When BaNi2Ge [Pmmn] is calculated with r²SCAN, the magnetic moment per atom is 0.00 Bohr magnetons per atom.
We ran r2SCAN+rVV10 on ScOBr [R-3m] and found that its magnetic moment per atom is 0.00 Bohr magnetons per atom.
When Cu3InAlBi3 [P21/c] is calculated with r2SCAN+rVV10, the magnetic moment per atom is 0.00 Bohr magnetons per atom.
When Ni2Mn3O8 [P43212] is calculated with r²SCAN, the magnetic moment per atom is 0.00 Bohr magnetons per atom.
We ran r²SCAN on Sr2Cu2IrO5 [C2/c] and found that its magnetic moment per atom is 0.01 Bohr magnetons per atom.
We ran r2SCAN+U on AlCrO3 [R-3] and found that its magnetic moment per atom is 0.00 Bohr magnetons per atom.
When Lu6MgSnO12 [R-3] is calculated with HSE06, the magnetic moment per atom is 0.00 Bohr magnetons per atom.
We ran r²SCAN on Cr5Co11Ga8 [P-42m] (remark: the magnetic order is undecided) and found that its magnetic moment per atom is 0.43 Bohr magnetons per atom.
When BaMn2Cr2F12 [P-4m2] is calculated with r²SCAN, the magnetic moment per atom is 0.94 Bohr magnetons per atom.
We ran r²SCAN on Ni3Bi2S2 [C2/m] and found that its magnetic moment per atom is 0.00 Bohr magnetons per atom.
When Mn2GaSn [P4/mmm] is calculated with r²SCAN, the magnetic moment per atom is 0.00 Bohr magnetons per atom.
When Zn3Sn3P4 [P-421m] is calculated with r2SCAN+rVV10, the magnetic moment per atom is 0.00 Bohr magnetons per atom.
When IrSbTe4 [P63/mmc] is calculated with r2SCAN+rVV10, the magnetic moment per atom is 0.00 Bohr magnetons per atom.
When SrCO3 [C2/c] is calculated with r²SCAN, the magnetic moment per atom is 0.00 Bohr magnetons per atom.
When Sr2Mn2ZnAs2O2 [I4/mmm] is calculated with r²SCAN, the magnetic moment per atom is 0.00 Bohr magnetons per atom.
When ZrTcO4 [I41md] is calculated with r²SCAN, the magnetic moment per atom is 0.00 Bohr magnetons per atom.